Calculated properties

1. monoclinic Ta3WC3 in P2/m, monoclinic, NSP calculation: r²SCAN calculated band gap 0.0 eV